When a Sb-for-Si substitution (Sb(Si)) in sinoite (disilicon dinitride oxide) (net spin 1 μB at charge -2 and 0 μB at charge -3, in a metastable form at charge -2) is calculated with DD-r²SCAN (remark: one charge is never the lowest (negative U); the same atoms are lower as another defect; such values missed their lab check), the relaxation energy (charge -2, from the geometry of charge -3) is 1.35 eV, the Huang Rhys factor (charge -2, from the geometry of charge -3) is 34, the effective phonon energy (charge -2, along the -2/-3 configuration coordinate) is 35 meV, the relaxation energy (charge -3, from the geometry of charge -2) is 1.38 eV, the Huang Rhys factor (charge -3, from the geometry of charge -2) is 39 and the effective phonon energy (charge -3, along the -2/-3 configuration coordinate) is 30 meV.

We ran LAK on r²SCAN geometries on an O atom (bonded to 2 In, 1 Ga and 1 Zn; 2.63 Å from the defect) at an O vacancy (charge 0; the missing O was bonded to 2 In, 1 Ga and 1 Zn; nearest metals Ga at 1.4 Å, In at 2.0 Å, In at 2.2 Å, Zn at 2.6 Å and Ga at 3.2 Å) in amorphous phase of In-Ga-Zn-O with 3:1:1 cation stoichiometry (remark: such values missed their lab check; a learned potential made the glass; it may ionize in a larger cell) and found that its quadrupole coupling C_Q of ¹⁷O is -2.09 MHz.

When intact adsorbed iPrOH on clean Pd(111) surface (coverage 0.95 per nm²) is calculated with r²SCAN on r²SCAN+rVV10 geometries, the work function with the adsorbate is 4.33 eV.

We ran r2SCAN meta-GGA on polar orthorhombic (Pca21) HfO2 with Sn on 6.25% of the cation sites (clamped to the polar phase's (001) plane at +2% biaxial strain, in its own lowest orientation, one quasi-random Hf30Sn2O64 cell) (remark: not checked against measurements) and found that its shortest edge of the pseudocubic cell is 4.982 Å, its middle edge of the pseudocubic cell is 5.128 Å and its longest edge of the pseudocubic cell is 5.360 Å.

When randomly placed Ge atoms on W sites in W in Im-3m (12.0 per 100 lattice sites, atoms at rest, averaged over directions) is calculated with r²SCAN + Kubo-Greenwood on PBEsol geometries (remark: spin-orbit coupling, which is left out, would probably raise it), the residual resistivity is 123 μΩ cm and the residual resistivity per defect concentration is 10 μΩ cm per % of sites.

We ran HSE06 hybrid DFT on an Al-for-Zr substitution adjacent to a La-for-Zr substitution (Al(Zr)–La(Zr)) in monoclinic zirconium dioxide in P2_1/c (charge -1, spin 1/2, about C1 symmetry, nucleus: Zr with 7 O at 2.08 to 2.22 Å, 3.1 Å from the atom with the most spin) (remark: this charge is never the stable one; the isotropic part is numerically unsure by about 3 MHz; the isotropic part lacks core polarization) and found that its principal ⁹¹Zr hyperfine value (smallest in size) is 5.26 MHz, its principal ⁹¹Zr hyperfine value (middle in size) is 5.53 MHz and its principal ⁹¹Zr hyperfine value (largest in size) is 6.20 MHz.

We ran optB88-vdW//rev-vdW-DF2 on the reaction Ru(hfac)2(CO)2* → Ru(CF3C(O)CC(CF3)O)(hfac)(CO)2* + H* on Ru(0001) precovered with 13.2 Al per nm² (1.59 nm² cell, hfac: hexafluoroacetylacetonate) (remark: the same calculation in rev-vdW-DF2 missed its lab check on clean surfaces' barriers; the surface itself rearranges; an adsorbed state may be short-lived; the barrier may be too high, as the path starts above the reactants' lowest state; the layer rearranges into a higher form than its reference, and a lower one may exist; the search may have missed a lower arrangement of the layer) and found that its activation barrier from the adsorbed reactant is 1.67 eV.

When a Ge vacancy near the SiO2/relaxed Si0.25Ge0.75(001) interface (9.0 Å into the Si0.25Ge0.75 from interface 2, at a site bonded to 3 Ge + 1 Si) is calculated with HSE06 hybrid DFT (remark: one site in one model; a nearby site is lower; a lower state of another sort isn't counted; not converged with the cell's size; this method missed its lab check), the effective correlation energy U (charge 0) is 0.35 eV, the effective correlation energy U (charge -1) is 0.20 eV and the effective correlation energy U (charge -2) is 0.50 eV.